compound; space group; case; functional; remark; result
gas-phase ligand exchange Al(CH3CH(CH3)O)(CH3)2 + Zn(C2H5)2 → Al(C2H5)(CH3)2 + Zn(CH3CH(CH3)O)(C2H5); -; -; collision-limit rate theory on ωB97M-V//ωB97X-D3(BJ); "not checked against measurements; no saddle was found, and the real rate may be far lower"; "upper-bound log₁₀[k_∞(100 °C)/(cm³ molec⁻¹ s⁻¹)] -20.3; upper-bound log₁₀[k_∞(200 °C)/(cm³ molec⁻¹ s⁻¹)] -17.9; upper-bound log₁₀[k_∞(300 °C)/(cm³ molec⁻¹ s⁻¹)] -16.4; upper-bound log₁₀[k_∞(400 °C)/(cm³ molec⁻¹ s⁻¹)] -15.3"
bare Ag(111); -; ordered monolayer of the thiol C12H26S (R-SH → RS* + ½ H2, R = dodecyl), 4.63 molecules per nm², 1 per cell; rev-vdW-DF2; "not checked against measurements; without the metal adatoms that real thiolates bind"; "monolayer formation energy per molecule from the uncoated substrate and the vapor (negative values favorable) -1.64 eV; grafting energy per unit area from the vapour onto the ungrafted surface (negative = favourable) -7.6 eV/nm²"
gaseous ZrCl2I; -; name: dichloroiodozirconium; CCSD(T)//ωB97X-D3(BJ); "not checked against measurements; a ground state's spin is unsure; probably a little low, as the bonds to iodine come out too short"; negative-ion vertical detachment energy 1.72 eV
anatase cell of 8 TiO2 units in which bismuth replaces 1 of the titanium atoms and fluorine replaces 1 of the oxygen atoms; -; lowest arrangement found, stress-free, space group P1, the ideal anatase cell's axes a ≤ b; PBEsol; "not checked against measurements; functionals give different space groups"; "unit-cell dimension a 3.779 Å; b-axis length 3.811 Å; c 10.206 Å; formula unit volume V_fu 36.74 Å^3; maximum deviation of the cell angles from 90° 0.3 °"
reduced-density amorphous InGaZnO4 (ρ = 5.53 g cm⁻³); -; "O atom (of a hydroxyl; neighbours Ga at 1.89 Å (which has 4 O), In at 2.16 Å (6 O); H at 1.010 Å; 1.01 Å from the defect) at interstitial H (charge -1; as a hydroxyl; nearest metals Ga at 2.3 Å, Zn at 2.6 Å, In at 2.8 Å, In at 2.8 Å and Zn at 2.9 Å)"; r2SCAN; "not checked against measurements; a learned potential made the glass; it may ionize in a larger cell; metals trap two of the electrons, and in HSE06 such forms are almost never as stable as charge +1; includes a lasting rearrangement of the glass; without the cell's charged background, about 0.2 eV higher per unit of positive charge; with the core hole its sign may differ"; "O 1s binding energy shift in the initial-state approximation, relative to the O mean in the pristine film 0.80 eV; initial-state O 1s core-level shift (CLS) from the same atom's binding energy in the pristine structure 0.98 eV"
β-Si3N4; -; N antisite on the Si site, net spin 1 μB at charge +2 and 0 μB at charge +1; HSE06; "a lower electronic state was found; from an extrapolated curve; such values missed their lab check"; Franck–Condon shift d_FC in charge state +2, from the geometry of charge state +1 2.19 eV
the gas-phase dissociative ionization e⁻ + Ge(vinyl) → Ge + C2H3⁺ + 2 e⁻; -; -; r2SCAN-D4//ωB97X-D3(BJ); "not checked against measurements; an atom's spin-orbit lowering may be too small"; 0 K thermochemical limit for the reaction 11.69 eV
Ni2Al3 (02-21) surface; P-3m1; outer planes as cut: Al2/Al/Ni/Ni at depths of 0.0/0.1/0.8/0.9 Å, axes: 4.0 × 4.0 × 4.9 Å; rev-vdW-DF2; not checked against measurements; "specific surface energy (at mid-range chemical potentials) 1.90 J m⁻²; specific surface energy (Al-poor limit) 2.02 J m⁻²; specific surface energy (Al-rich limit) 1.78 J m⁻²"
NH3 + F → NH2 + HF reaction with all species adsorbed on Ru(0001); -; -; rev-vdW-DF2; not checked against measurements; Δ_rE for separately adsorbed species 0.61 eV
MoO2(C2H5)Cl adsorbed on Mo(110); -; -; rev-vdW-DF2; -; "d_min(Mo_ads-Mo_surf) 2.48 Å; shortest C–Mo bond length between adsorbate and surface 2.55 Å; shortest H–Mo bond length between adsorbate and surface 2.08 Å; shortest Cl–Mo bond length between adsorbate and surface 2.72 Å; shortest O–Mo bond length between adsorbate and surface 2.10 Å; Mo-C bond length of the adsorbed species 2.17 Å"
sapphire (Al2O3); -; N at an interstitial site, charge 0, spin 1/2, about C1 symmetry, nucleus: O with 4 Al at 1.83 to 2.08 Å, 2.35 Å from the atom with the most spin; DD-PBE0 on HSE06 geometries; -; "¹⁷O A_iso -16.4 MHz; electron–nuclear dipolar coupling constant T for ¹⁷O (A∥ = A_iso + 2T) -5.29 MHz; Voronoi spin population of the atom 0.028 electrons"
PdP2; C2/c; -; rev-vdW-DF2; "not checked against measurements; counts from a falsely ferromagnetic state of an element"; "harmonic Gibbs free energy of formation at 200 °C from solid Pd and black phosphorus -0.427 eV/atom; harmonic Gibbs free energy of formation at 300 °C from solid Pd and black phosphorus -0.422 eV/atom; harmonic Gibbs free energy of formation at 400 °C from solid Pd and black phosphorus -0.418 eV/atom"